DFT (LDA) gives CsSbTe2 (space group R3m) (+1.2% shear strain between [0001] and [11-20]) a calculated energy band gap of 0.76 eV. r2SCAN+D3(BJ) predicts that Y6Rh2Al5SnGe4 (space group #38) has a calculated energy band gap of 0.00 eV. HSE06+D3(BJ) predicts that S (space group P21/c) (at 4 GPa) has a calculated energy band gap of 2.97 eV. Measurements on S (Fddd) at ambient pressure find a band gap of 2.65 eV (direct). HISS predicts that HfCuSi2 (space group #129) has a calculated energy band gap of 0.00 eV. PBEsol+DMFT gives full-Heusler MnIr2Si a calculated energy band gap of 0.00 eV. r2SCAN+rVV10 predicts that Hf3Ti2Se9Te (space group P3m1) (at 4.5 GPa) has a calculated energy band gap of 0.00 eV. rev-vdW-DF2 predicts that InB3N2As2 (space group #25) has a calculated energy band gap of 0.21 eV. evGW@r2SCAN gives LiOsF6 (space group #148) a calculated energy band gap of 7.03 eV.